Simulation summary

| compound | system | theory | remark | result |
|---|---|---|---|---|
| atomic ruthenium on the aluminum-terminated (100) facet of NiAl in the CsCl structure (one adatom per cell) | simulation cell covering 131 Å² of surface | LAK + Boltzmann transport | the same calculation in r2SCAN missed its lab check on pure metals | 1 − p, with p the Fuchs specularity parameter (0 for specular reflection) 0.289; (ρ_film − ρ0)·t/2 for a thick film with two identical surfaces 3.26 μΩ cm nm; diffuse electron scattering cross section per defect 35.1 Å²; Δ(ρd) at 1 defect/nm², relative to the clean surface 3.96 μΩ cm nm |
| D513 Cu2Al3(11-20) with 7.8 O atoms per nm², deposited at random and annealed | mean over 2 configurations, 142 Å² surface unit cell | r2SCAN + Boltzmann transport | this method missed its lab check on pure metals; a wider cell would probably scatter more | 1 − p, with p the Fuchs specularity parameter (0 for specular reflection) 0.709; resistivity increase due to surface scattering times film thickness, per surface, for thick films, averaged over the direction of current flow 20.15 μΩ cm nm; dρ/d(1/t) per surface in the thick-film limit, J ∥ [0001] 23.76 μΩ cm nm; dρ/d(1/t) per surface in the thick-film limit, J ∥ [1-100] 16.54 μΩ cm nm |
| L12 Zr3Al(111) with a flat, clean surface | single primitive cell in the surface plane, no lateral supercell | PBEsol + Boltzmann transport | the same calculation in r2SCAN missed its lab check on pure metals; a lower electronic state was found but not used | 1 − p, with p the Fuchs specularity parameter (0 for specular reflection) 0.850; (ρ_film − ρ0)·t/2 for a thick film with two identical surfaces 21.26 μΩ cm nm; complement of the specularity parameter, 1 - p, before structural relaxation (0 for specular scattering) 0.873; slope of film resistivity versus inverse thickness per surface, thick-film limit, if surface scattering were fully diffuse 25.00 μΩ cm nm |
| face-centred cubic aluminum (111) with 3.6 × 10¹⁸ chlorine atoms per m², deposited randomly and annealed | mean over 2 configurations, 111 Å² surface unit cell | r2SCAN + Boltzmann transport | this method missed its lab check | 1 − p, with p the Fuchs specularity parameter (0 for specular reflection) 0.630; (ρ_film − ρ0)·t/2 for a thick film with two identical surfaces 5.97 μΩ cm nm |
| fcc Cu(111) with one adsorbed Cu atom per cell | simulation cell covering 89 Å² of surface | r2SCAN + Boltzmann transport | this method missed its lab check | 1 − p, with p the Fuchs specularity parameter (0 for specular reflection) 0.338; (ρ_film − ρ0)·t/2 for a thick film with two identical surfaces 3.94 μΩ cm nm; diffuse electron scattering cross section per defect 12.3 Å²; Δ(ρd) at 1 defect/nm², relative to the clean surface 1.44 μΩ cm nm |
| P-3m1 Pt2Al3(01-12) roughened by a half-monolayer strip of its own atoms between two straight steps | step edges separated by terraces of approximately 17.9 Å, cell area in the surface plane 151 Å² | LAK + Boltzmann transport | the same calculation in r2SCAN missed its lab check on pure metals | 1 − p, with p the Fuchs specularity parameter (0 for specular reflection) 0.573; resistivity increase due to surface scattering times film thickness, per surface, for thick films, averaged over the direction of current flow 16.69 μΩ cm nm; single-surface contribution to Δρ·d in a thick film with [2-1-10] current parallel to the steps 2.86 μΩ cm nm; size-effect resistivity increase × thickness for one surface (thick film, J ∥ [01-1-1], J ⊥ steps) 30.57 μΩ cm nm |
| L12 Al3Lu(111) with 8.3 O atoms per nm², deposited at random and annealed | mean over 2 configurations, 120 Å² surface unit cell | r2SCAN + Boltzmann transport | this method missed its lab check on pure metals | 1 − p, with p the Fuchs specularity parameter (0 for specular reflection) 0.831; (ρ_film − ρ0)·t/2 for a thick film with two identical surfaces 18.25 μΩ cm nm |
| Si-terminated fluorite CoSi2(111) with 4.1 Cl atoms per nm², deposited at random and annealed | mean of 2 samples, cut with its top layer 0.77 Å above the next (Co) layer, 147 Å² surface cell | r2SCAN + Boltzmann transport | this method missed its lab check on pure metals | 1 − p, with p the Fuchs specularity parameter (0 for specular reflection) 0.832; (ρ_film − ρ0)·t/2 for a thick film with two identical surfaces 15.71 μΩ cm nm |